DFT results

With RPBE ΔSCF on r2SCAN+rVV10 geometries, we obtain for a C atom (bonded to 3 C and Ru; one of 2 alike) of intact adsorbed tricarbonyl(2,3-dimethylbutadiene)ruthenium on clean TiN(100) (adsorbed at an areal density of 0.86/nm²) (remark: not checked against measurements; a charge-transfer final state, so the main line may lie higher) a core-level C 1s binding-energy shift (relative to C bonded to 3 C and Ru in gaseous Ru(dmbd)(CO)3, after adding the adsorbate-free surface's work function) of -2.89 eV.
With DFT (LDA), we obtain for Ruddlesden-Popper Sr3Ti2O7 with 2 K for Sr and 2 Ta for Ti in 2 formula units (lowest arrangement found, stress-free, space group C2, the ideal Ruddlesden-Popper cell's axes a ≤ b) (remark: not checked against measurements; includes local shifts around the defects) an average polar displacement of Ti along a of 0.000 Å, a mean Ti polar displacement along the b axis of 0.000 Å, a mean polar displacement Δ_Ti along c of 0.111 Å and an ionic polarization calculated from formal charges of 11.6 μC cm⁻².
Calculations on (cyclopentadienyl)tris(dimethylamido)hafnium adsorbed on a full inhibitor layer of methanesulfonic acid (bound by MeSO3H + OH* → CH3SO3* + H2O; 4.2 per nm²), less one molecule per cell, on non-crystalline HfO₂ with 6.7 surface OH groups per square nanometer (1.19 nm² supercell, gas pressure 10 Pa) with transition-state theory on HSE06-D3(BJ)//r2SCAN+rVV10 (remark: not checked against measurements; one patch of a glass that a learned potential made; the reference layer relaxed to a lower form; with estimated vibrations) yield a base-10 logarithm of the equilibrium fractional coverage of the intact adsorbate at 250 °C, without reactions of -6.0.
With r2SCAN+rVV10, we obtain for a free-standing brookite TiO₂ nanosheet with (010) faces and 6 cation layers (indices in the a, b, c = 9.2, 5.4, 5.1 Å setting, adsorbate-free) (remark: not checked against measurements) an average bond length d_avg in cation layer 1 from the surface (mean of both sides of the slab) of 1.873 Å, an average bond length d_avg in cation layer 2 from the surface (mean of both sides of the slab) of 1.931 Å and an average bond length d_avg in cation layer 3 from the surface (mean of both sides of the slab) of 1.939 Å.
With r2SCAN+rVV10, we obtain for a shorted capacitor of wurtzite Al0.67Sc0.33N (0001) between B-ended TiB2(0001) electrodes (8 cation planes thick, ordered alloy with zigzag chains of the rarer cation, AlB2-type TiB2 strained to fit the film, abrupt single-domain model) (remark: the same calculation in HSE06 missed its lab check; the electrode is strained by up to 6.8%; an electrode reconstructed) an electron injection barrier at the electrode from which the polarization points away of 1.27 eV, an electron barrier height for polarization directed toward the interface of 2.71 eV, a p-type Schottky barrier with polarisation pointing away from the interface of 2.24 eV and a hole injection barrier at the electrode to which the polarization points of 0.79 eV.
With HSE06 (partly with r2SCAN force constants) + T-matrix and Boltzmann transport, we obtain for a magnesium-for-aluminum substitution (MgAl) in wurtzite aluminum nitride (direction-averaged, q = -1, n_def = 1e20 cm⁻³, carrier-phonon scattering not included) (remark: the same calculation in r2SCAN missed its lab check on dopants that give free carriers; the defect's scattering is probably a little low) a κ_lat(200 K) of 501 W/mK, a κ_lat(400 K) of 189 W/mK and a κ_lat(600 K) of 117 W/mK.
Calculations on tungsten disilicide (WSi₂) in I4/mmm, no. 139 (C11b, (001) biaxial tension, in-plane ε1 = ε2, out-of-plane σ3 = 0) with DFT-r2SCAN yield an E_strain at 0.8% biaxial strain of 2.8 meV per atom, an E_strain at 2% biaxial strain of 17.2 meV per atom, an E_strain at 4% biaxial strain of 65.6 meV per atom, an E_strain at 6% biaxial strain of 140.4 meV per atom, an E_strain at 8% biaxial strain of 237.0 meV per atom and an E_strain at 10% biaxial strain of 351.2 meV per atom.
Calculations on Ti adatom on a freestanding 2H-MoSe₂ monolayer with r2SCAN+rVV10 (remark: not checked against measurements) yield a neutral formation energy referenced to hcp Ti of 1.95 eV.
With HSE06 on r2SCAN+rVV10 geometries, we obtain for layered Y-doped Pca2₁ ZrO₂, Y on 12.5% of cation sites filling adjacent cation planes ⊥ b in turn, with compensating vacancies on 3.12% of O sites (no applied stress, Zr₂₈Y₄O₆₂ supercell, polarity inversion in 32 f.u. via the lowest-energy unconstrained route found) (remark: not checked against measurements; the polar phase is strongly distorted) a polarization switching barrier of 7.2 meV per formula unit.
Calculations on a C atom (in C2H6Pt; bonded to 3 H and Pt; one of 2 alike) of reacted Pt(MeCp)Me3 (split into C8H13Pt (on Si) and CH3 (on Si)) on bare Si(100) p(2×2) surface with tilted dimers (adsorbed at an areal density of 0.85/nm²) with r2SCAN ΔSCF on r2SCAN+rVV10 geometries (remark: its lab check passed, but had no case like this; other products may be lower) yield a C 1s binding energy (referenced to the vacuum level of the adsorbate-free surface, calibrated to one measured line) of 288.69 eV.
Calculations on the step in which adsorbed Al(CH₃)₃ and adsorbed RuCl₄ react to give adsorbed Al(CH₃)₃Cl and adsorbed RuCl₃ on Al-terminated RuAl(100) with optB88-vdW//rev-vdW-DF2 (remark: this method puts whole depositions too far uphill; an adsorbate has partly split; a bond is so stretched that an adsorbate may be little more than its pieces) yield a surface reaction energy ΔE, each adsorbate in its own cell of -0.18 eV.
With rev-vdW-DF2 on r2SCAN+rVV10 geometries, we obtain for the reaction Al-O + HF → Al-F + H-O of one molecule with one Al-O bond in vitreous Zr₂Al₂O₇ (one scissile bond (1.74 Å, chosen for a low TS), attacked Al center bound to 4 O, leaving-group O to 2 Al and 1 Zr at 115° and 129° to the scissile bond) (remark: the same calculation in r2SCAN+rVV10 missed its lab check on reaction energies; a learned potential made the glass; other bonds change too; the search is unsure in glasses with a metal; the molecule splits at another bond first; the attacked bond doesn't fully break) a reaction energy relative to the gas-phase molecule and the pristine glass (negative = exothermic) of -0.69 eV.
With optB88-vdW//r2SCAN+rVV10, we obtain for diethyl disulfide adsorbed on NH₂/NH-terminated amorphous Si₃N₄ (4.3 NH₂/nm², 4.3 NH/nm²) (surface cell area 1.16 nm²) (remark: not checked against measurements; one patch of a glass that a learned potential made; the slab has a lower form) a molecular adsorption energy, E(surface + molecule) − E(surface) − E(molecule) of -0.87 eV.
With r2SCAN-D4//ωB97X-D3(BJ), we obtain for the gas-phase dissociative ionization e⁻ + CuEt → Cu + C2H5⁺ + 2 e⁻ (remark: not checked against measurements) a thermochemical threshold at 0 K of 10.50 eV.
With RPBE on r2SCAN+rVV10 geometries, we obtain for an MFM capacitor at V = 0 (film: Pca21 Hf₀.₅Zr₀.₅O₂ (001), both electrodes: Ir (110)) (8 cation planes thick, ordered alloy, fcc Ir strained to fit the film, abrupt single-domain model, polarization counted from cubic fluorite, polarized from bottom to top, with one O vacancy in the outermost layer at the bottom interface, one per 79 Å², neutral cell) (remark: not checked against measurements) a defect formation energy of the vacancy (chemical potential from O₂ at 0 K, no correction applied) of 2.61 eV.
With PBE0-D3(BJ)//ωB97X-D3(BJ), we obtain for the gas-phase dissociation BFCl → BCl + F (remark: not checked against measurements) a BDE at 0 K of 5.58 eV.
Calculations on [CoF(OH)(H₂O)₄] in water (geometry: octahedral, multiplicity: 4) with ωB97M-V/SMD//B3LYP-D4 with no outer waters yield a Wiberg index for the cobalt–fluorine bond of 0.21, a WBI of the Co–O(hydroxide) bond of 0.31 and a WBI(Co–OH₂) of 0.12.
Calculations on monoclinic ZrO₂, space group P21/c, doped with magnesium (9.38% of cation sites) and containing 4.69% compensating oxygen vacancies (0 GPa, Zr₂₉Mg₃O₆₁ quasirandom supercell, single configuration) with r2SCAN+rVV10 yield a unit-cell angle β of 99.2 degrees and a volume per cation of 34.84 Å³.
With rev-vdW-DF2, we obtain for substitutional Zn at a site 2.2 Å below the Rh(111) surface a height h of Zn above the top atoms of the bare surface of -2.18 Å, an off-centre displacement of the zinc atom of 0.02 Å, a r(Zn–nearest Rh) of 2.65 Å, a Zn Bader charge of 0.50 e and a max. host atom displacement of 0.02 Å.
Calculations on Ni substituting for Si at the metastable form of the coincidence interface of Si-terminated NiSi2(111) with O-terminated α-quartz SiO2(0001) (substituting on the most open Si site, one antisite atom per 0.88 nm², matched at 7:4 surface cells, rotated by 19.1°, SiO2 strained by 2.4% and 2.4%) with DFT-r2SCAN (remark: not checked against measurements; an idealized interface, with no sites tried inside the SiO2; the partner has distorted; the clean interface may be only metastable) yield an impurity segregation energy with respect to a substitutional lattice site in bulk NiSi₂ (negative if bound) of 2.00 eV.
With r2SCAN+rVV10, we obtain for a Xe atom (in FXe; bonded to F, and to O of the surface) of reacted XeF2 (split into FHOXe (with OH from the slab, with no bond to the surface) and F (on Si)) on α-cristobalite SiO2(101) with 4.9 single silanols per nm² (coverage 0.61 per nm²) (remark: other products may be lower) a bonded Xe–F distance of 2.02 Å, a r(Xe_ads–O_surf) of 2.08 Å and a vertical offset Δz from the highest non-H atom of the pre-adsorption surface of 2.8 Å.
Calculations on interstitial H in α-Al2O3 in R-3c (charge -1, S6 symmetry) with PBEsol at r2SCAN's lattice yield a ⟨d(H–Al)⟩ over 2 Al neighbors of the defect H of 1.670 Å.
With r2SCAN ΔSCF, we obtain for an In atom (neighbours O at 2.09, 2.12, 2.12, 2.17, 2.18 and 2.29 Å; nearest metal In at 2.92 Å) in amorphous In-Ga-Zn oxide (In:Ga:Zn = 4:2:3) (defect-free, quenched sample 5) (remark: not checked against measurements; a learned potential made the glass) an In 3d core-level shift (CLS) from the mean In binding energy in the pristine film of -0.09 eV.
With DFT-r2SCAN, we obtain for an In atom (bonded to 5 O; 3.79 Å from the defect) at interstitial H (charge -1; as H on metal; nearest metals In at 1.7 Å, In at 3.0 Å, Ga at 3.2 Å, In at 3.3 Å and Zn at 3.6 Å) in low-density amorphous InGaZnO₄ (4.75 g/cm³) (remark: not checked against measurements; a learned potential made the glass; usually not the lowest form at this charge; without the cell's charged background, about 0.2 eV higher per unit of positive charge; with the core hole its sign may differ) an In 1s XPS binding energy shift (initial-state approximation) referenced to the mean of all In sites in the defect-free film of -0.47 eV and an In 1s binding energy shift without final-state effects, relative to the same atom in the absence of the defect of -0.20 eV.
With LAK on r2SCAN geometries, we obtain for a Ga atom (bonded to 5 O at 1.88 to 2.04 Å) in amorphous-phase Ga₂O₃ (pristine, quenched model 1) (remark: such values missed their lab check; a learned potential made the glass; the sign means little, as η is near 1) a ⁷¹Ga quadrupole coupling constant (C_Q) of -4.9 MHz.
With DFT-r2SCAN, we obtain for an O atom (neighbours Zn at 1.89 Å (which has 3 O), Zn at 1.99 Å (3 O), Zn at 2.03 Å (4 O), Zn at 2.31 Å (5 O), In at 2.64 Å (6 O); 2.53 Å from the defect) at an O vacancy (charge +1; the missing O was bonded to 3 Zn; nearest metals Zn at 1.7 Å, Zn at 1.8 Å, Zn at 2.1 Å, Zn at 2.9 Å and Zn at 3.2 Å) in amorphous InZnO_x (In/Zn = 1/2) (remark: a learned potential made the glass; it may ionize in a larger cell; this form is never the stable one in HSE06) an integrated s spin density within the atom's PAW sphere of 0.004 electrons and a p spin population ρp inside the atom's PAW sphere of 0.057 electrons.
Calculations on an In atom (bonded to 6 O; to 5 O without the defect; 3.09 Å from the defect) at interstitial H (charge -1; as a hydroxyl; nearest metals Ga at 2.4 Å, In at 2.4 Å, Zn at 2.6 Å, In at 2.8 Å and In at 3.1 Å) in non-crystalline In–Ga–Zn oxide with [In]:[Ga]:[Zn] = 10:1:1 with DFT-r2SCAN (remark: not checked against measurements; a learned potential made the glass; metals trap two of the electrons, and in HSE06 such forms are almost never as stable as charge +1; includes a lasting rearrangement of the glass; without the cell's charged background, about 0.2 eV higher per unit of positive charge; with the core hole its sign may differ) yield an In 1s XPS binding energy shift (initial-state approximation) referenced to the mean of all In sites in the defect-free film of -0.11 eV and an In 1s binding energy shift without final-state effects, relative to the same atom in the absence of the defect of -0.06 eV.
Calculations on TS2 for cleavage of the Si–O bond of the SiO₂ model cluster Si(OSiH₃)₂(OH)-OSiH₃ by H₃PO₄ in water (3 further explicit waters, etchant at 1 mol/L, associative path; at this point: Si-O breaks) with B3LYP-D4/C-PCM yield an internuclear distance of the scissile Si–O bond to the leaving group of 2.202 Å and an absolute value of the imaginary frequency of 80 cm-1.
With r2SCAN ΔSCF on HSE06 geometries, we obtain for an Al atom (bonded to 4 O at 1.71 to 1.93 Å; 2.0 Å into the amorphous Al2O3 from the interface) in a stack of Al₂O₃/Si(001) interface (remark: atoms' shifts narrowly missed their lab check; one small model of the interface; the frozen core made Al's shifts 12% off in test molecules) a ΔBE(Al 2p) vs. the amorphous Al₂O₃ interior mean of -0.47 eV.
With HSE06 on r2SCAN+rVV10 geometries, we obtain for t-Hf₀.₅Zr₀.₅O₂:Pb (P42/nmc) with 3.12% Pb on the cation sublattice and 1.56% charge-compensating V_O on the O sublattice (0 GPa, Zr₁₆Hf₁₅PbO₆₃ quasirandom supercell, single configuration) (remark: the same calculation in r2SCAN+rVV10 missed its lab check) an E − E_Pca2_1 of 46.6 meV per formula unit.
Calculations on CaCu5 in P6/mmm (r2SCAN structure) with DFT-PBEsol yield an average Fermi velocity of 8.04 ×10⁵ m/s.
With LC-ωPBE-D3(BJ)/SMD//B3LYP-D4, we obtain for the aqueous oxidation of the Si-H bond of Si(OSiH3)2(SiH3)-H (a cluster model of silicon's native oxide) by peracetic acid (explicit solvation by 3 extra waters, 1 molar etchant, oxidation in more than one elementary step) (remark: this method missed its lab check) a ΔG of the reactant complex vs. separated reactants (25 °C) of 27.3 kJ/mol, a G(TS1) − ΣG(isolated reactants) at 25 °C (Si–O bond formation and 2 H transfers) of 66.1 kJ/mol, a Gibbs free energy change for forming the intermediate adduct from the separated reactants at 25 °C of 63.2 kJ/mol, a TS2 free energy relative to the sum of the isolated reactants (H-O forms as Si-H and O-O break with H transfer, T = 25 °C) of 114.5 kJ/mol and a relative Gibbs energy of the post-reaction complex (25 °C, separated reactants as zero) of -438.9 kJ/mol.